- BaAg2GeSSe3 [Cm, #8]: HSE06 volume per atom 26.3 Å^3/atom
- In4GaSb2As3 [Cm, #8], -0.5% (100) biaxial strain: GGA-PBEsol volume per atom 29.1 Å^3/atom
- MoTiCSi [R3m, #160], at 3 gigapascals: r²SCAN volume per atom 12.8 Å^3/atom
- CsTlTcFCl5 [P4mm, #99]: r²SCAN volume per atom 27.2 Å^3/atom
- Fe2TeSeS2 [Pm], +1% biaxial strain in the (100) plane: MACE-MPA-0 (machine-learned potential) volume per atom 16.4 Å^3/atom
- Cu2Cd3Sn [Cmmm, #65]: GGA-PBEsol volume per atom 18.1 Å^3/atom
- Sn4S3Te [Amm2, #38], +0.8% (100) biaxial strain: SevenNet-0 (machine-learned potential) volume per atom 28.3 Å^3/atom
- ScInGaCoO6 [R3, #146]: r2SCAN+rVV10 volume per atom 10.5 Å^3/atom
- 2H-niobium disulphide, 2H (trigonal prismatic) before optimization: rVV10 volume per atom 20.2 Å^3/atom
- Zr2PtS6 [P-31m, #162], +1% (0001) biaxial strain: vdW-DF3-opt1 volume per atom 21.6 Å^3/atom
- Hg3GeO4 [P1, #1]: SevenNet-0 (machine-learned potential) volume per atom 19.6 Å^3/atom
- Nb2PtCo3 [R-3m, #166], uniaxially strained by +2% along [1-100]: GGA-PBEsol volume per atom 13.3 Å^3/atom